Task: estimate the HISS result for the FePtCu(110) surface (space group No. 44) (slab thickness = 8.6 Å).
Answer: magnetic moment 1.21 μB per atom

Q: What does DFT-r2SCAN give for a Ga substitutional on Fe (site 1 of 3) in Fe2PtPd (space group No. 10) (site fraction 1/16)?
A: The density of states within about 0.4 eV of the Fermi energy is 0.579 states/eV per atom, the electron spin polarization in an energy window around EF is -55.09 %, the net magnetic moment of the simulation cell (spin only) is 52.28 μ_B and the largest atomic spin magnetic moment is 3.204 μ_B.

Task: estimate the DFT-r2SCAN result for a Hf substitutional on Ti in TiAu (space group No. 123) (site fraction 1/16).
Answer: unit-cell parameter a 2.917 Å, cell parameter along the c axis 3.964 Å, average bond length at the dopant site (12 nearest neighbors) 2.916 Å and relative change in volume per atom 0.882 %

Q: What does r2SCAN+D3(BJ) give for a neutral P vacancy in ZrP2O6F2 (space group P-3) (33-atom cell, from the pure elements)?
A: The defect formation enthalpy ΔHf is 16.99 eV.

Q: What does BEEF-vdW give for Pd8SnAs2 (space group No. 2)?
A: The density of states within about 0.4 eV of the Fermi energy is 0.406 states/eV per atom.

Task: estimate the DFT-HSE06 result for CrPdAgAu (space group No. 47).
Answer: theoretical band gap 0.00 eV

Q: What does DFT-r2SCAN give for Hf substituting for Ta in TaWCr2 (space group P4/mmm) (25% Hf)?
A: The unit-cell parameter a is 4.319 Å, the cell parameter along the c axis is 3.054 Å, the average bond length at the dopant site (8 nearest neighbors) is 2.667 Å and the relative change in volume per atom is 1.004 %.

Task: estimate the DFT-PBEsol result for a neutral As self-interstitial in ordered In0.5Al0.5As0.25Sb0.75 (space group No. 1) (32-atom simulation cell) (remark: doubtful: the moment doesn't fit the electron count, so bands are partly filled on this k-mesh).
Answer: net magnetic moment of the simulation cell (spin only) 0.895 μ_B and largest atomic spin magnetic moment 0.158 μ_B